DFT results

1. ZrTi2Nb4In (space group #123): r²SCAN incompressibility 128 GPa
2. NdZnSi (space group #187): r²SCAN incompressibility 87 GPa
3. MnVO4 (space group #2): r²SCAN+U incompressibility 139 GPa
4. pyrochlore Sc2Si2O7 (space group Fd-3m): r²SCAN+rVV10 incompressibility 271 GPa